AuSb (Fm-3m, no. 225) was studied in DFT (r2SCAN), where its length of lattice vector a equals 5.699 Å, its crystallographic density D_x equals 11.44 g/cc, its average distance from each atom to its closest neighbor equals 2.850 Å and its minimum atomic pair distance r_min equals 2.850 Å. Within r2SCAN+D3(BJ), the CdLiPSe4(1 0 0) surface (I-4, no. 82) (15.4 Å film) is found to have a surface energy γ of 0.4 J m-2. Within HSEsol, Ga4IrRu2Sr (R-3m, no. 166) is found to have an average DOS within approximately ±0.4 eV of the Fermi level of 0.390 states/eV per atom. Al3Ga3InN7 (Cm, no. 8) was studied in DFT (r2SCAN), where its electron effective mass equals 0.23 m0. Within hybrid DFT (HSE06), As substituting for S in Ag2HgSnS2Se2 (C2) (1 in 8) (remark: doubtful: it includes the strain energy of another functional's geometry) is found to have a substitution energy E_sub of 1.4 eV. Within DFT (r2SCAN), an aluminum substitutional on manganese in MnCuTlSe2 (I-4m2, no. 119) (1 in 5) (remark: not the ground state) is found to have a total spin magnetic moment of the cell of 19.04 μ_B and a largest atomic spin magnetic moment of 4.260 μ_B. the Cu3Ag2(10-11) surface (R-3m, no. 166) (9.4 Å film) was studied in r2SCAN+SOC, where its vacuum work function equals 4.3 eV. SnHf2S6 (P-31m, no. 162) was studied in PET-OMat-S+D3(BJ) (machine-learned potential), where its elastic stiffness constant C44 equals 13.29 GPa and its Poisson's ratio ν_H in the Hill approximation equals 0.247. A neutral arsenic vacancy in rock-salt InAs (Fm-3m, no. 225) (32-atom cell) was studied in DFT (r2SCAN), where its average DOS within approximately ±0.4 eV of the Fermi level equals 0.417 states/eV per atom. Within DFT (PBEsol), the (0 1 0) facet of bowieite (Rh2S3) (6.0 Å film) is found to have a surface energy γ of 1.2 J m-2. Within DFT-LDA, a neutral Cu vacancy (site 3 of 4) in Cu3P (P63cm) (24-atom cell) is found to have an average DOS within approximately ±0.4 eV of the Fermi level of 0.177 states/eV per atom. LaCaBa2Te4 (P2/m, no. 10) was studied in BEEF-vdW, where its average DOS within approximately ±0.4 eV of the Fermi level equals 1.030 states/eV per atom.